{"compound": "monoclinic O2Zr", "system": "substitutional Cl impurity at the O site (ClO), charge +2, spin 1/2, on the O site with 3 Zr at a mean 2.09 Å, about C1 symmetry, nucleus: Zr with 6 O at 2.03 to 2.20 Å and 1 Cl at 2.48 Å, 4.2 Å from the atom with the most spin", "method": "PBEsol on HSE06 geometries", "remark": "this charge is never the stable one; the isotropic part lacks core polarization", "axial hyperfine parameter b of ⁹¹Zr (defined by A∥ = a + 2b) [MHz]": -0.30}